First-principles data

Compound  Symmetry  Case  Functional  Result
Y-Ga compound YGa<sub>2</sub>  P6/mmm  -  r2SCAN meta-GGA  high-energy cut-off of the phonon spectrum 35 meV
alpha-quartz GeO2  P3121  electrons  HSE06+SOC  (PF/τ)_max (300 K) 2.7 ×10¹⁰ W/(m K² s); (PF/τ)_max (600 K) 7.4 ×10¹⁰ W/(m K² s); (PF/τ)_max (900 K) 13 ×10¹⁰ W/(m K² s)